Calculations on H2 adsorbed on a full inhibitor layer of pivalic acid (bound by tBuCOOH → C5H9O2* + ½ H2; 3.9 per nm²) on pristine (100) surface of TiN (1.78 nm² supercell) with rev-vdW-DF2//r²SCAN+rVV10 (remark: r2SCAN+rVV10 missed its lab check on layers' densities and losses; the reference surface relaxed to a lower form) yield a molecular ΔE_ads (negative for binding) of -0.17 eV. Calculations on HfCl4 adsorbed on a full inhibitor layer of p-toluidine (bound by toluidine → C7H8N* + ½ H2; 1.9 per nm²), less one molecule per cell, on pristine Ru(0001) (1.57 nm² supercell) with optB88-vdW//r²SCAN+rVV10 (remark: not checked against measurements) yield a molecular ΔE_ads (negative for binding) of -2.64 eV.